compound & system & theory & remark & Fermi level, counted upwards from the conduction band minimum, at which the ion takes two electrons and parts into a neutral O vacancy and a distant ion (charge +1) [eV] \\
\hline
O-site F dopant in a-InGaZnO$_{4}$ & at an O site originally bonded to Ga at 1.84 Å, Zn at 1.96 Å, In at 2.19 Å & DD-PBE0 & a learned potential made the glass; not checked against measurements; one site in one model & 0.42 \\
Cl_O in amorphous In-Ga oxide (In:Ga = 3:1) & mean over sites & hybrid DFT (HSE06) & a learned potential made the glass; not checked against measurements; the sites that gave a value needn't be typical; some of the neutral vacancies are shallow in r2SCAN, and may ionise in a larger cell & 0.92 \\
substitutional F at the O site in a-InGaZnO with In:Ga:Zn = 3:2:1 & at an O site originally bonded to Ga at 1.84 Å, In at 2.08 Å, In at 2.11 Å & DFT (r2SCAN) & a learned potential made the glass; not checked against measurements; one site in one model & 0.88 \\